Simulation summary

DFT (r2SCAN) run on AlAu3Ba2 (No. 25) finished: C44 = 13.1 GPa, C55 = 19.9 GPa, C66 = 18.3 GPa
r²SCAN+rVV10 run on chalconatronite (Na2Cu(CO3)2·3H2O) finished: C46 = -1.5 GPa
DFT (r2SCAN) run on CaSiTeO6 (No. 163) finished: C11 = 324 GPa, C12 = 127 GPa, C13 = 59.3 GPa, C33 = 147 GPa, C44 = 53.5 GPa, C15 = 19.7 GPa
DFT (r2SCAN) run on Cu3SbS3 (P212121) finished: C44 = 25.0 GPa, C55 = 26.7 GPa, C66 = 14.2 GPa
DFT (r2SCAN) run on AlFe2Y (No. 51) finished: C11 = 180 GPa, C12 = 63.5 GPa, C13 = 30.6 GPa, C22 = 172 GPa, C23 = 56.9 GPa, C33 = 163 GPa
DFT (r2SCAN) run on La8Rh5Ir (I-4) finished: C16 = -0.9 GPa
r²SCAN+U run on Ni-diopside (NiCaSi2O6) finished: C11 = 223 GPa, C12 = 88.7 GPa, C13 = 71.6 GPa, C22 = 188 GPa, C23 = 72.3 GPa, C33 = 285 GPa
DFT (r2SCAN) run on ScNiSn (P-62m) finished: C11 = 204 GPa, C12 = 69.9 GPa, C13 = 87.4 GPa, C33 = 147 GPa, C44 = 84.1 GPa
r²SCAN+rVV10 run on Ga2Ag2Te3S (No. 5) finished: C44 = 21.3 GPa, C55 = 14.8 GPa, C66 = 27.8 GPa, C15 = -9.2 GPa, C25 = 1.5 GPa, C35 = 2.3 GPa
DFT (r2SCAN) run on CoVNb (No. 74) finished: C44 = 99.7 GPa, C55 = 89.7 GPa, C66 = 64.9 GPa
DFT (r2SCAN) run on ZrTiPd2 (P21/m) finished: C11 = 219 GPa, C12 = 125 GPa, C13 = 121 GPa, C22 = 244 GPa, C23 = 109 GPa, C33 = 169 GPa
DFT (r2SCAN) run on MoTiAs (No. 189) finished: C11 = 330 GPa, C12 = 171 GPa, C13 = 124 GPa, C33 = 284 GPa, C44 = 105 GPa